First-principles data

| Crystal | Space group | Case | Theory | Result |
|---|---|---|---|---|
| CBr3F (tribromofluoromethane) | Pnma, #62 | - | r2SCAN+D3(BJ)+SOC | formation energy -0.5 eV per atom |
| HfInS2 | R-3m | - | PET-OMat-S (machine-learned potential) | elastic stiffness constant C44 3.06 GPa; ν (Hill average) 0.345 |
| Pt2PbGa2 | P6_3/mmc, #194 | - | HSE | DOS within ~0.2 eV of EF 0.281 states/eV per atom |
| Nb2ZrSe6 | C2/m, #12 | - | r2SCAN+D3(BJ) | DOS within ~0.2 eV of EF 0.534 states/eV per atom |
| C18H16N2S4 | P-1, #2 | - | rVV10 | formation energy 0.0 eV per atom |
| Co5CuIn6 | Cmmm, #65 | - | PBEsol+DMFT | largest local d moment surviving at long times in the paramagnet 0.433 Bohr magnetons; largest instantaneous d-shell magnetic moment 1.407 Bohr magnetons; mass enhancement m*/m 1.802 |
| Ti2WRu4Co | C2/m, #12 | - | RPA@r2SCAN | formation energy -0.1 eV per atom |
| ErTiSi | P4/nmm | +1.6% biaxial strain in the (110) plane | GGA-PBEsol | theoretical band gap Eg 0.0 eV |